First-principles data

* Be4S3O in P-43m: r2SCAN+D4 ΔHf -1.5 eV per atom
* Ba₂SbBr in P4/mmm, tetragonal: DFT (PBEsol) ΔHf -1.6 eV per atom
* InGeS in P4/nmm: DFT (PBEsol) ΔHf -0.1 eV per atom
* Ti₃Ga in Pmmn, orthorhombic: SCAN+rVV10 ΔHf -0.4 eV per atom
* Hg2ZnSe2Te in I-4m2: r2SCAN+SOC ΔHf -0.4 eV per atom
* Hg₄SnSe₅ in I4/mmm, tetragonal: DFT (r2SCAN) ΔHf -0.2 eV per atom
* CaLa₂SbN in P4/mmm, tetragonal: DFT-LDA (remark: doubtful: it includes the strain energy of another functional's geometry) ΔHf -1.2 eV per atom
* Zn₄SnTe₅ in I4/mmm, tetragonal: DFT (PBEsol) ΔHf -0.2 eV per atom